r²SCAN+rVV10 gives Cs<sub>2</sub>ZrAs<sub>2</sub> (Ibam, No. 72) an absolute value of eQV_zz/h at the zirconium nucleus of 43.3 MHz, a frequency of the uppermost Zr NQR line of 13.0 MHz, an EFG V<sub>zz</sub> (As) of 9.90 ×10²¹ V/m², an electric field gradient asymmetry η at the arsenic nucleus of 0.30, an absolute value of eQV_zz/h at the arsenic nucleus of 74.5 MHz and a frequency of the uppermost As NQR line of 37.8 MHz.

DFT-r2SCAN gives V<sub>2</sub>MnGa (Immm, No. 71) an absolute value of eQV_zz/h at the manganese nucleus of 42.7 MHz, a frequency of the uppermost Mn NQR line of 12.8 MHz, an EFG V<sub>zz</sub> (Ga) of 3.70 ×10²¹ V/m², an electric field gradient asymmetry η at the gallium nucleus of 0.63, an absolute value of eQV_zz/h at the gallium nucleus of 15.3 MHz and a frequency of the uppermost Ga NQR line of 8.12 MHz.

DFT-r2SCAN predicts that Ba<sub>2</sub>Am(BO<sub>3</sub>)<sub>2</sub> (C2/m, No. 12) has an absolute value of eQV_zz/h at the boron nucleus of 2.54 MHz and a frequency of the uppermost B NQR line of 1.27 MHz.

r²SCAN+rVV10 predicts that CsKSeS (P3m1, No. 156) has an absolute value of eQV_zz/h at the sulfur nucleus of 46.1 MHz and a frequency of the uppermost S NQR line of 23.1 MHz.